Calculated properties

Within r2SCAN shifted to the HSE06 gap, CaWN3 in C2/m, #12 is found to have a static refractive index n(0) of 2.78, an ε_∞ of 7.71, a real part of the complex refractive index at 589 nm of 3.13, a Δn (long-wavelength limit) of 0.676, a birefringence value (Δn) at λ = 589 nm of 1.560 and a photon energy hν at the 1 per micron onset of direct absorption of 1.54 eV.

Within r2SCAN+rVV10 shifted to the HSE06 gap, RbVS2 in C2/c, #15 is found to have a static refractive index n(0) of 2.31, an ε_∞ of 5.32, a real part of the complex refractive index at 589 nm of 3.44, a Δn (long-wavelength limit) of 0.799, a birefringence value (Δn) at λ = 589 nm of 2.939 and a photon energy hν at the 1 per micron onset of direct absorption of 2.02 eV.

B1 aluminum nitride was studied in r2SCAN shifted to the HSE06 gap, where its static refractive index n(0) equals 2.12, its ε_∞ equals 4.48, its real part of the complex refractive index at 589 nm equals 2.14, its Abbe number equals 59, its photon energy hν at the 1 per micron onset of direct absorption equals 7.28 eV and its calculated onset energy in excess of the band gap E_g equals 1.20 eV. Experimentally, AlN (P63mc) has an electronic permittivity of 4.6. Experimentally, AlN (wurtzite, P63mc) has a refractive index of 2.1 (at 555 nm, 300 K).

Cs2TlVI6 in C2/m, #12 was studied in r2SCAN+U+rVV10 shifted to the HSE06 gap, where its static refractive index n(0) equals 2.15, its ε_∞ equals 4.63, its real part of the complex refractive index at 589 nm equals 2.31, its Δn (long-wavelength limit) equals 0.038, its birefringence value (Δn) at λ = 589 nm equals 0.154 and its photon energy hν at the 1 per micron onset of direct absorption equals 1.86 eV.